Calculated properties

When one H2O molecule in a-GeS$_{2}$ (lowest-energy interstitial site of one cell, centre 2.41 Å from the nearest pristine host atom, shortest contact with the host H···S 2.14 Å) is calculated with rev-vdW-DF2 on r2SCAN+rVV10 geometries (remark: not checked against measurements; a learned potential made the glass; bonds of the glass change), the solution energy (from the free gas, negative if bound) is -0.50 eV.
We ran harmonic transition-state theory on RPBE//rev-vdW-DF2 on the elementary step HCOOH* → HCOO* + H* on EtCp-covered Ru(10$\bar{1}$5) (1.8 EtCp nm⁻²) (cell cross-section 1.69 nm^2) (remark: any barrier to entering the layer is left out) and found that its log10 of the reaction probability per collision from the gas (300 °C, if the layer doesn't block it) is -2.5.
We ran r2SCAN molecular dynamics on a recoiling B atom in boron nitride (h-BN structure, bonded to 3 N, 192-atom cell, 0 K, r2SCAN+rVV10 lattice parameters, PKA direction [1 -0.49 -0.51 -0.02] in four-index notation, 31° off-bond, 0.1 Å impact parameter on the B atom 2.5 Å ahead) and found that its farthest excursion of the struck atom (after a recoil of 42.8 eV) is 2.03 Å, its farthest excursion of the struck atom (after a recoil of 51.4 eV) is 2.04 Å, its farthest excursion of the struck atom (after a recoil of 61.6 eV) is 2.11 Å, its farthest excursion of the struck atom (after a recoil of 67.5 eV) is 2.15 Å and its farthest excursion of the struck atom (after a recoil of 74 eV) is 2.20 Å.
When a C atom (in CH3; bonded to 3 H, and to 2 Mo of the surface) of reacted Hf(MeCp)2Me(OMe) (split into C13H17HfO (on Mo and O) and CH3 (on Mo)) on Mo(110), with half a layer of O in threefold hollows (2×1) (coverage 0.55 per nm²) is calculated with PBEsol ΔSCF on r2SCAN+rVV10 geometries (remark: its lab check passed, but had no case like this; other products may be lower), the core-level C 1s binding energy (from the Fermi level, calibrated to one measured line) is 283.60 eV.
When the reaction Hf(NH3)Cp2* → HfCp2* + NH3* on Hf/N-terminated HfN(100) is calculated with r2SCAN+rVV10//rev-vdW-DF2 (remark: the same calculation in rev-vdW-DF2 missed its lab check; the saddle has no imaginary mode on a rigid slab), the activation barrier from the adsorbed reactant is 0.21 eV.
When the complex formed by vanadium incorporated on the silicon sublattice and a carbon-site vacancy in 4H-silicon carbide (lowest formation energy configuration for each q) is calculated with r2SCAN meta-GGA (remark: not checked against measurements), the lowest principal value of the elastic dipole (positive if it expands the crystal) (charge -1, Fermi level at the valence band top) is -14.1 eV, the middle principal value of the elastic dipole (positive if it expands the crystal) (charge -1, Fermi level at the valence band top) is 4.9 eV and the highest principal value of the elastic dipole (positive if it expands the crystal) (charge -1, Fermi level at the valence band top) is 4.9 eV.
We ran r2SCAN+rVV10 on a rutile-type GeO$_{2}$(110) slab with 2.8 HF per nm² adsorbed on its originally bare surface (1.07 nm^2 surface supercell) (remark: from a provisional projection; sensitive to the slab's thickness) and found that its mean ICOHP of the intact back bonds to Ge before the modification (surface O bonded to 1 H of the added atoms) is -7.64 eV and its mean ICOHP of the intact back bonds to Ge after the modification (surface O bonded to 1 H of the added atoms) is -5.24 eV.
When a Cl atom (in BCl2; bonded to B, and to W of the surface) of the adsorbed product of the step BCl3 → BCl2* + Cl* on adsorbate-free W(110) (θ = 0.88 nm⁻²) is calculated with RPBE ΔSCF on r2SCAN+rVV10 geometries (remark: its lab check passed, but had no case like this; the product may have lower forms), the core-level Cl 2p3/2 binding energy (from the Fermi level, calibrated to one measured line) is 199.24 eV.